{"formula": "Sn₂MnTe₄", "sg": "No. 12", "case": "ferromagnetic alignment", "xc": "r²SCAN", "electronic DOS in a window of about ±0.4 eV centered on the Fermi energy [states/eV per atom]": 0.433, "spin polarization P close to the Fermi level [%]": 4.40, "max. atomic spin moment m_s [μB]": 4.178}
{"formula": "VSn₂Se₆", "sg": "No. 12", "case": "+2% axial strain in the [010] direction", "xc": "PBEsol+DMFT", "largest local d moment surviving at long times in the paramagnet [μB]": 1.329, "highest instantaneous on-site magnetic moment of the d electrons [μB]": 2.090, "quasiparticle mass enhancement 1/Z": 2.137}